Simulation summary

gas-phase reaction P(nPr)3 → PH(nPr)2 + propene; ωB97M-V//PBE0-D3(BJ) (remark: not checked against measurements); ΔH^‡(298 K), single step 306.2 kJ/mol; Gibbs activation energy of the one-step reaction at 298 K and 1 bar 304 kJ/mol; Gibbs activation energy of the one-step reaction at 500 K and 1 bar 302 kJ/mol; Gibbs activation energy of the one-step reaction at 700 K and 1 bar 299 kJ/mol
one Zr atom on a perfect, vacancy-free 1H-MoSe2 ML sheet (freestanding); rev-vdW-DF2 on r²SCAN+rVV10 geometries (remark: the same calculation in r2SCAN+rVV10 missed its lab check); transition-state energy for penetration relative to the free atom -2.35 eV